First-principles data

According to DFT (r2SCAN), chalcopyrite zinc germanium diarsenide [#122] (temperature: 300) has a lattice thermal conductivity along the c axis at 300 K (BTE, r2SCAN) of 20.08 W/mK. In the lab, ZnGeAs2 (I-42d) shows a thermal conductivity of 10.5 W/(m K) (298 K).
According to r2SCAN+rVV10, TaNb4Sb2 [I4/mmm] has an a-axis plasma energy ħω_p of 5.16 eV, a b-axis plasma frequency of 5.16 eV, a plasma frequency ωp along c of 2.96 eV and a maximum plasma frequency over all directions of 5.16 eV.
At the the Boltzmann equation for a metal (on r2SCAN's electron-phonon coupling, with PBEsol's spin-orbit correction) level, Ag₄Pt₃ [#12] shows an electron λ_mfp (300 K, r2SCAN, any SOC correction applied) of 16.4 nm, a r2SCAN electron-phonon resistivity at 300 K, SOC-corrected where applicable of 9.04 μΩ cm, a r2SCAN square-wire resistivity ρ (w = 8 nm, T = 300 K, any SOC correction included) of 14.1 μΩ cm, an electron Drude lifetime τD at T = 300 K from r2SCAN, with spin–orbit correction if any of 22.5 fs, a ratio of the resistivity along the least conductive direction to that along the most conductive of 2.07 and an intrinsic (phonon-limited) resistivity along the easy transport direction at 300 K of 6.59 μΩ cm.
At the Boltzmann equation in r2SCAN level, BeHgSi2Sb4 [I-4] shows a highest-to-lowest directional ratio of lattice thermal conductivity κl at 300 K obtained by solving the BTE with r2SCAN force constants of 1.37, a smallest principal value of the lattice thermal conductivity tensor at 300 K from the Boltzmann transport equation with r²SCAN of 5.90 W/mK, an average frequency-normalised phonon broadening at 300 K at the r2SCAN level of 0.6 % and an orientation-averaged phonon thermal conductivity at 300 K from r²SCAN Boltzmann transport calculations of 7.35 W/mK.